Crystal; Space group; Theory; Remark; Result
Ca2Ge3Pt5; Ibam, #72; r2SCAN; -; "EFG Vzz (Ca) 2.61 ×10²¹ V/m²; electric field gradient asymmetry η at the calcium nucleus 0.01; Ca quadrupolar coupling constant CQ (absolute value) 2.57 MHz; highest nuclear quadrupole resonance frequency of calcium 0.552 MHz"
MoO4Tm; C2/c, #15; HSE06; 4f levels left out; theoretical band gap 1.49 eV
Cu2Ge4Sr3; C2/m, #12; r2SCAN; -; "wavelength of the dip in R(λ) 410 nm; minimum reflectance of the dip 39 %"
Cu4Ga2Sc3; C2/m, #12; r2SCAN; -; "EFG Vzz (Ga) 10.8 ×10²¹ V/m²; electric field gradient asymmetry η at the gallium nucleus 0.20; Ga quadrupolar coupling constant CQ (absolute value) 44.8 MHz; highest nuclear quadrupole resonance frequency of gallium 22.6 MHz"
RhSi3U2; P6/mmm, #191; r2SCAN; -; "Si 3p electron count per atom (filled states) 2.7; DOS-weighted average of E − EF over occupied Si 3p states -3.57 eV"
Al4Ga5Zn; C2/m, #12; r2SCAN; -; "Al 3p electron count per atom (filled states) 2.0; DOS-weighted average of E − EF over occupied Al 3p states -4.68 eV"
MnO6PuZn2; C2/c, #15; r²SCAN+U; -; "Mn quadrupolar coupling constant CQ (absolute value) 38.8 MHz; highest nuclear quadrupole resonance frequency of manganese 11.6 MHz"
Fe2RhZr8; C2/m, #12; r2SCAN; -; "PDOS(EF) of zirconium 4d orbitals per eV per atom of Zr 0.63; PDOS(EF) of iron 3d orbitals per eV per atom of Fe 0.49; PDOS(EF) of rhodium 4d orbitals per eV per atom of Rh 0.36"